Computed values

vdW-DF-C09 gives a neutral Bi vacancy (VBi) (site 1 of 2) in PbBi$_{2}$TiO$_{6}$ (No. 146) (30-atom simulation cell, with respect to the elemental phases) (remark: doubtful: it includes the strain energy of another functional's geometry) a ΔE$_{f}$ of 4.36 eV.

AM05 predicts that a neutral P-on-Ga antisite (next to 1 As and 3 P) in CuPt-ordered Ga2PAs (R3m) (28-atom cell, from the pure elements) (remark: doubtful: it includes the strain energy of another functional's geometry) has a ΔE$_{f}$ of 2.55 eV.